First-principles data

crystal & case & functional & remark & reverse barrier [eV] \\
\hline
silicon dangling bond with two O back-bonds and one Si back-bond near the SiO$_2$/Si(110) interface & 1.4 Å into the amorphous SiO2 from interface 1, total charge 0, reaction: Si• + NH3 → Si-NH2 + H & r²SCAN & one path at one site in one model; the bonds that change differ from those named; the released atom ends up bonded, not free; only one step of a longer route, starting from an intermediate; not checked against measurements & 0.56 \\
clean In$_2$O$_3$(111) surface of the bixbyite phase & ligand transfer O* + COF2 → O-COF* + F*, which hands F to a top In atom (originally bonded to 5 O), 1.78 nm² cell & HSE06-D3(BJ)//r2SCAN+rVV10 & not checked against measurements; a barrierless path may exist; a higher saddle may lie on the way; the saddle covers only a later part of the step; the saddle covers only part of the step & 0.04 \\
adsorbate-free In$_{0.5}$Ga$_{0.5}$As(110) & etch step *GaBr2 + Br2(g) → *GaBr2-Br + Br (on 1 As), where Br is shared with In (Br2 splitting its Br-Br bond; once the site has reacted with 2 Br2), 1.46 nm² cell & ωB97M-V//r2SCAN+rVV10 & not checked against measurements; a barrierless path may exist; a higher saddle may lie on the way; a lower path may exist; the alloy is an ordered stand-in; the reference surface relaxed to a lower form; the saddle covers only a later part of the step; the saddle covers only part of the step & 0.24 \\
adsorbate-free GaN(10$\bar{1}$0) & etch step PF3(g) → F (on 1 Ga) + PF2 (on 1 Ga and 1 N), with the surface's Ga-N formed, and Ga-N parted (PF3 breaking its P-F bond), 0.99 nm² cell & rev-vdW-DF2//r2SCAN+rVV10 & not checked against measurements; the path starts from an adduct; the saddle covers only a later part of the step; the saddle covers only part of the step & 1.30 \\